DFT results

O8Ta2Zn3 (11-1) (C2/c, monoclinic), terminated by 2 O over Zn and ZnTaO, from the bulk band edges; DFT (r2SCAN); electron affinity 3.6 eV
calcium nitride bromide (0001) (R-3m, rhombohedral), terminated by a half-occupied layer of Br over Ca, from the bulk band edges; DFT (r2SCAN); electron affinity 3.0 eV
CaO5Si2 (011) (P-1, triclinic), terminated by Si over O, from the bulk band edges; DFT (r2SCAN); electron affinity 1.1 eV
BaHf2O6Sr (101) (I-42m, tetragonal), terminated by a half-occupied layer of BaO over O, from the bulk band edges; hybrid DFT (HSE06); electron affinity 1.4 eV
MgIn2F4 (C2/c), (110) surface, ending in In over F, from the bulk band edges; hybrid DFT (HSE06); electron affinity 2.4 eV
SrAgBiSe3 (P21/m), (10-1) surface, ending in Sr over Se, from the bulk band edges; r2SCAN+rVV10; electron affinity 2.4 eV
C12H6KN4O2S (P21/m), (001) surface, ending in H over H and C, from the bulk band edges; r2SCAN+rVV10; electron affinity 3.5 eV
scheelite-type yttrium orthovanadate (112) (I4_1/a, tetragonal), terminated by O over O, from the bulk band edges; DFT (r2SCAN); electron affinity 4.4 eV
LaPO4 (P6222), (11-20) surface, ending in half a plane of O over half a plane of O, half a plane of La2P2, half a plane of O, 2 O, half a plane of O and LaP, from the bulk band edges; hybrid DFT (HSE06); electron affinity 1.4 eV
Ba4OP2 (101) (I4/mmm, tetragonal), terminated by a half-occupied layer of BaO over Ba, from the bulk band edges; hybrid DFT (HSE06); electron affinity 1.1 eV
CdCl5Cs3 (100) (I4/mcm, tetragonal), terminated by Cs (out of CsCl2) over 2 Cl (out of CsCl2) and CsCdCl, from the bulk band edges; hybrid DFT (HSE06); electron affinity 0.2 eV
BaDy2NiO5 (011) (Immm, orthorhombic), terminated by a half-occupied layer of Ba over O, from the bulk band edges; r2SCAN+U (remark: 4f levels left out); electron affinity 0.3 eV